DFT results

Compound, Symmetry, System, Theory, Result
(1 1 0)-oriented Be2MnCo surface, No. 225, 5.6 Å film, PBEsol, net magnetic moment 0.91 μB per atom
K2AgBi, No. 63, -, PBE, hole mass (harmonic mean over directions) 1.260 m_e